Compound  Space group  Case  Functional  Remark  Surface energy [J/m2]
Sn$_2$Ge$_3$SeTe$_4$(11$\bar{2}$0) slab  R3m  4.3 Å film  rev-vdW-DF2  doubtful: it includes the strain energy of another functional's geometry  0.4
D023 MgAg$_3$(100) slab  -  10.2 Å film  PET-MAD-S 1.6 (machine-learned potential)  -  1.0
Ba-Pt-Ga compound BaPtGa  P4/nmm  (100) facet, 6.9 Å film  DFT (PBEsol)  -  0.7
InGa$_2$N$_2$As(010) slab  Imm2  5.4 Å film  DFT (PBEsol)  -  0.9
V-Co compound V$_7$Co$_6$  R$\bar{3}$m  (10$\bar{1}$1) facet, 8.0 Å film  DFT (r2SCAN)  -  3.3
Ca3FeN3  Cmcm  (001) surface, 12.4 Å film  DFT (PBEsol)  -  0.9
CsAuTeSe$_2$(001) slab  C2/c  14.5 Å film  DFT (r2SCAN)  -  0.1
TaWSi$_4$ (tantalum tungsten silicide)  P4/mmm  (110) facet, 9.1 Å film  PET-OMat-S (machine-learned potential)  -  2.0